[CCSD(T)//ωB97X-D3(BJ)] vapor-phase SnF2(OH)2 splitting into neutral SnF2(OH) and OH fragments (remark: not checked against measurements): bond dissociation energy at 0 K = 3.83 eV
[RPBE on rescaled r²SCAN geometries] TaP (I4_1md), unsupported (100) film with a thickness of 0.5 nm, made, [010] transport, 3 ML slab, 300 K (remark: not checked against measurements): ballistic conductance per width = 2.95 G₀/nm, ballistic conductance per cross-sectional area = 0.455 ×10¹⁵ S/m², ratio to the bulk's ballistic conductance per area = 9.02, ratio to the bulk's conductivity (at the same constant relaxation time) = 4.18, share of the ballistic conductance in the majority spin channel = 63 %
[r2SCAN] amorphous In-Ga-Zn oxide (In:Ga:Zn = 3:1:1), O atom (bonded to 3 In and 1 Zn; 2.56 Å from the defect) at interstitial H (charge -1; as a hydroxyl; nearest metals In at 2.5 Å, Zn at 2.7 Å, In at 2.7 Å, In at 2.8 Å and In at 3.1 Å) (remark: such values missed their lab check; a learned potential made the glass; it may ionize in a larger cell; metals trap two of the electrons, and in HSE06 such forms are almost never as stable as charge +1; includes a lasting rearrangement of the glass): quadrupole coupling C_Q of ¹⁷O = 2.10 MHz, field-gradient asymmetry η = 0.81
[transition-state theory on HSE06-D3(BJ)//r²SCAN+rVV10] Si(111) with H termination away from the reaction site, reaction SiHCl3(g) → SiHCl2* + Cl* (dissociative adsorption) at two neighbouring top atoms (bare Si and bare Si), surface cell area 1.15 nm² (remark: r2SCAN+rVV10 missed its lab check on barriers): log10 of the rate of crossing the barrier in s⁻¹ (from the gas at 1 Torr, per free site, 400 °C) = 2.5, log10 of the rate of crossing the barrier in s⁻¹ (from the gas at 1 Torr, per free site, 600 °C) = 2.3, log10 of the rate of crossing the barrier in s⁻¹ (from the gas at 1 Torr, per free site, 800 °C) = 2.3, log10 of the rate of crossing the barrier in s⁻¹ (from the gas at 1 Torr, per free site, 1000 °C) = 2.2, log10 of the rate constant of crossing the barrier in s⁻¹ (from the adsorbed state, 400 °C) = 9.8, log10 of the rate constant of crossing the barrier in s⁻¹ (from the adsorbed state, 600 °C) = 10.3
[RPBE//rev-vdW-DF2] SiF2N(CH3)2(ads) → SiFN(CH3)2(ads) + F(ads) on hexagonal MoSi2(10-11) (Si termination) (remark: the surface itself rearranges; the barrier may be too low, as DFT didn't follow the whole path): activation barrier from the adsorbed reactant = 0.87 eV
[DD-PBE0] O interstitial in an amorphous In-Ga mixed oxide (In:Ga = 2:1 by moles of metal), at a site where it rests at charge 0 as a peroxide ion, with O bonded to Ga at 2.02 Å, Ga at 2.02 Å, In at 2.30 Å, and O bonded to In at 2.20 Å, In at 2.21 Å (remark: a learned potential made the glass; not checked against measurements, and a related check on crystals missed; a single hole may be bound too weakly; one site in one model): transition level below conduction band (0/-1) = 0.61 eV, transition level below conduction band (-1/-2) = 1.51 eV, transition level above valence band (0/-1) = 2.56 eV, transition level above valence band (-1/-2) = 1.66 eV
[r²SCAN+rVV10] bare molybdenum(110), reaction Mo(NtBu)2(NMe2)2 → Mo(NtBu)2(NMe2)* + NMe2* (Mo(NtBu)2(NMe2)2 = bis(tert-butylimido)bis(dimethylamido)molybdenum) at a full inhibitor layer of trimethoxy(propyl)silane (bound by Si(nPr)(OMe)3 → SiC5H13O2* + CH2O* + ½ H2; 2.0 per nm²), 1.54 nm² surface unit cell (remark: the inhibitors move aside, over an unknown barrier): Bader charge of the reacting N atom at the transition state = -1.13 e
[r2SCAN] fluorinated monoclinic HfO2(001), with 7.6 bridging F per nm², recoil ejection of O from the surface, kick along the outward normal to the O atom, which has 3 O-Hf bonds to the surface and lies 1.71 Å below the highest atom, 1.06 nm² cell at 0 K (remark: not checked against measurements): frozen-atom removal energy (to take neutral O far away with every atom frozen) = 9.98 eV
[r²SCAN+rVV10] an O vacancy near the interface of amorphous HfO2 on monolayer WS2, 3.2 Å into the amorphous HfO2 from interface 1, at a site bonded to 3 Hf (remark: one site in one model; shallow levels aren't counted; a lower structure may be missing): stable charge with the Fermi level at the VBM of monolayer WS2 = 2 e, stable charge with the Fermi level at the CBM of monolayer WS2 = 1 e
[rev-vdW-DF2] CoO(CH2CHCH2)* → Co(CH2CHCH2)* + O* on Co(0001) (remark: this method puts whole depositions too far uphill): reaction energy (each species adsorbed separately) = 0.21 eV
[HSE06//r²SCAN+rVV10] rearranged OH-bearing amorphous InGaZnO4 slab with 3.4 Br atoms per nm² in place of OH, removal of one surface atom as GaBr3(g), surface unit cell of 1.16 nm² (remark: not checked against measurements; a rebuilt layer, which a real surface needn't reach; an upper bound; one patch of a glass that a learned potential made): removal energy (at the easiest site found, with any ligands taken from the surface) = 4.71 eV
[BEEF-vdW on rev-vdW-DF2 geometries] hydroxylated α-cristobalite SiO2(101) with 4.9 OH/nm² as single silanols, ordered monolayer of the silanetriol C6H7F9O3Si (O-H* + R-Si(OH)3 → O-Si(OH)2R* + H2O, R = 1H,1H,2H,2H-perfluorohexyl), grafting density 2.45 molecules/nm², 1 per simulation cell (remark: not checked against measurements; the silanes aren't cross-linked): reaction energy per molecule (from the uncoated surface and the gas, negative if favourable) = -1.09 eV
[r2SCAN] SiO2 on Si0.75Ge0.25(110) strained to Si, Si dangling bond (backed by three Si, a centre of the Pb family) near the interface, 0.7 Å into the Si0.75Ge0.25 from interface 2, total charge +1, reaction: Si-H + H in a bond of the channel → bare Si + H2 (remark: one path at one site in one model; the H2 is bound to the site; only H's modes are counted; the same calculation in HSE06 missed its lab check): zero-point correction to the forward barrier (with hydrogen) = -0.083 eV, zero-point correction to the forward barrier (with deuterium) = -0.058 eV, zero-point correction to the reverse barrier (with hydrogen) = -0.054 eV, zero-point correction to the reverse barrier (with deuterium) = -0.038 eV, zero-point correction to the reaction energy (with hydrogen) = -0.029 eV, zero-point correction to the reaction energy (with deuterium) = -0.020 eV
[HSE06 on r²SCAN geometries] amorphous In-Ga-Zn oxide (In:Ga:Zn = 3:2:1), In atom (neighbours O at 2.10, 2.11, 2.13, 2.19, 2.25 and 2.29 Å; nearest metal Ga at 3.07 Å; 4.93 Å from the defect) at an O vacancy (charge +1; the missing O was bonded to 1 In, 1 Ga and 1 Zn; nearest metals Ga at 1.9 Å, Zn at 2.5 Å, In at 2.6 Å, In at 3.1 Å and Ga at 3.4 Å) (remark: a learned potential made the glass; it may ionize in a larger cell; this form is never the stable one in HSE06): net s spin on the atom (in its PAW sphere) = 0.002 electrons, net p spin on the atom (in its PAW sphere) = 0.001 electrons, net d spin on the atom (in its PAW sphere) = 0.000 electrons
[r²SCAN+rVV10] Zn-Zr co-doped wurtzite GaN with 8.33% Zn and 8.33% Zr on the cation sites, zero external stress, single Ga40Zn4Zr4N48 SQS cell, concerted ferroelectric switching via layered hexagonal geometry (remark: this method missed its lab check; real films switch at far lower fields): intrinsic coercive field from the path's steepest slope (forward) = 31.1 MV/cm, intrinsic coercive field from the path's steepest slope (backward) = 30.5 MV/cm
[r2SCAN] titanium atom replacing nickel at the Σ3 [1-10](112) symmetric tilt grain boundary in NiAl of CsCl type, Ni-site substitution at the site of greatest compression, GB area per solute 0.80 nm² (remark: not checked against measurements): segregation energy from a substitutional site in bulk NiAl (negative if bound) = 0.07 eV
[transition-state theory on optB88-vdW//r²SCAN+rVV10] bare ruthenium(0001), bis(ethylcyclopentadienyl)ruthenium adsorbed on a full inhibitor layer of trimethylamine (bound by NMe3 → C3H8N* + ½ H2; 3.2 per nm²), 1.57 nm² supercell, gas pressure 10 Pa (remark: not checked against measurements; with estimated vibrations): log10 of the equilibrium fractional coverage by the intact molecule, ignoring reactions (250 °C) = -6.1
[ωB97M-V//ωB97X-D3(BJ)] gaseous CH2FI, name: fluoroiodomethane: change in the cation's energy on relaxing from the neutral's geometry = -0.07 eV
[r²SCAN+rVV10//rev-vdW-DF2] AlF3 adsorbed on the Rh(211) surface (remark: the same calculation in rev-vdW-DF2 missed its lab check; the slab's lower magnetic state isn't used): adsorption energy (negative if bound) = -2.24 eV, formation energy (against Al(s), HF(g) and H2(g)) = -6.03 eV
[r²SCAN+rVV10] polar orthorhombic (Pca21) HfO2 with Te on 3.12% of the cation sites, stress-free, one quasi-random Hf31TeO64 cell, uniform polarization reversal through the tetragonal structure: mean travel of the anions relative to the cations = 0.564 Å, effective charge of an anion over its travel = -1.91 e
[ωB97M-V//ωB97X-D3(BJ)] gas-phase dissociative ionization e⁻ + HtBu-amd → CH3C(NH)NC(CH3)3⁺ (rearranged) + tBu + 2 e⁻, parent molecule: N,N'-di-tert-butylacetamidine: thermochemical threshold energy at 0 K = 8.51 eV
[r²SCAN-D4//ωB97X-D3(BJ)] gas-phase dissociative ionization e⁻ + ZnEtI → ZnEt⁺ + I + 2 e⁻ (remark: not checked against measurements): thermochemical threshold energy at 0 K = 10.50 eV
[HSE06 on r²SCAN geometries] gallium zinc oxide (amorphous, 1 Ga per 5 Zn), O atom (neighbours Ga at 1.85 Å (which has 3 O), Zn at 1.97 Å (4 O), Zn at 2.03 Å (4 O), Zn at 2.20 Å (5 O); 2.97 Å from the defect) at an O vacancy (charge +1; the missing O was bonded to 1 Ga and 3 Zn; nearest metals Ga at 1.5 Å, Zn at 1.9 Å, Zn at 2.2 Å, Zn at 2.3 Å and Zn at 3.4 Å) (remark: a learned potential made the glass; this form is never the stable one in HSE06): net s spin on the atom (in its PAW sphere) = 0.003 electrons, net p spin on the atom (in its PAW sphere) = 0.071 electrons
[r²SCAN-D4/SMD//B3LYP-D4 with no outer waters] aqueous conversion of [HfF(OH)(H2O)5]²⁺ (distorted pentagonal bipyramidal, singlet) to [HfF(OH)(H2O)6]²⁺ (dodecahedral, singlet), water gained or lost referenced to the liquid (remark: not checked against measurements): standard Gibbs energy change at 25 °C = 4.0 kJ/mol
[r2SCAN] RhSi (Pnma), Rh(i) center (remark: not checked against measurements; a lower path may exist): migration volume (along a) = 3.2 Å³, Vineyard attempt frequency (along a) = 59 THz, magnitude of the saddle's imaginary frequency (along a) = 2.6 THz
[scalar-relativistic MP2] an isolated pair of neutral Ti and Ir atoms, lowest electronic state found, relative to the separate atoms (remark: not checked against measurements; lacks spin-orbit coupling, which matters here): interaction energy (1 Å apart) = 129.3 eV, interaction energy (1.1 Å apart) = 74.57 eV, interaction energy (1.2 Å apart) = 41.09 eV
[HSE06 ΔSCF on r²SCAN+rVV10 geometries] clean β-Si3N4(0001) slab, Cl atom (bonded to Si, and to Si of the surface; Cl-Si 2.20 Å, Cl-surface Si 2.26 Å; one of 2 alike) of intact adsorbed SiCl4, adsorbed at an areal density of 0.67/nm² (remark: its lab check passed, but had no case like this; the surface is metastable, as it has a lower form; at best metastable, as a reacted form is lower): core-level Cl 2p3/2 binding energy (from the vacuum level of the adsorbate-free surface, calibrated to one measured line) = 206.62 eV
[ωB97X-D3(BJ)] gaseous SbCl3(PH3)⁻, doublet, in loosely held pieces, anion of: trichloro(phosphine)antimony: shortest Sb-Cl distance = 2.371 Å, Sb-P distance = 4.149 Å
[HSE06] Au on Se's site in free-standing monolayer 1T-PtSe2 (remark: depends on the cell's size; a hybrid suits the metal reservoir poorly; a lower bound, as the guest's own compounds aren't counted; not checked against measurements): formation energy when neutral (Pt-rich, with Au from fcc Au) = 1.39 eV, formation energy when neutral (Se-rich, with Au from fcc Au) = 2.17 eV
[r²SCAN + Landauer transport] B20 CoSi(001) / about 10 Å of melt-quenched TaN / B20 CoSi(001) junction, most stable of 3 small samples, stacking sequence given bottom to top, close-packed rows aligned (remark: this method missed its lab check on sharp joins of pure metals; a learned potential made the glass; sensitive to the cell, as the crystal has few channels): specific resistance = 56.1 fΩ m², mean electron reflection probability = 78.7 %, Landauer conductance per area = 0.01403 ×10¹⁵ S/m²
[RPBE on r²SCAN+rVV10 geometries] a shorted capacitor of tetragonal (P4mm) BaTiO3 (001) between RuO2-ended SrRuO3(001) electrodes, 17 cation planes thick, ending in BaO, cubic perovskite SrRuO3 strained to fit the film, abrupt single-domain model (remark: the same calculation in r2SCAN+rVV10 missed its lab check; sensitive to spin; a band edge may be pinned at the Fermi level; includes any change in the interface's bonding): change in the electron barrier on polarization switching (pointing away from the electrode minus toward it) = 0.70 eV
[harmonic transition-state theory on optB88-vdW//rev-vdW-DF2] the reaction SiF4* → SiF3* + F* on Ir(211) precovered with 16.4 Si per nm², 1.09 nm² cell (remark: the same calculation in rev-vdW-DF2 missed its lab check on clean surfaces' barriers; the surface itself rearranges; the layer rearranges into a lower form than its reference; the layer is metastable): log10 of the forward rate constant in s⁻¹ (200 °C) = 1.3, log10 of the forward rate constant in s⁻¹ (300 °C) = 3.1, log10 of the forward rate constant in s⁻¹ (400 °C) = 4.3, log10 of the backward rate constant in s⁻¹ (300 °C, per site at unit coverages) = -2.9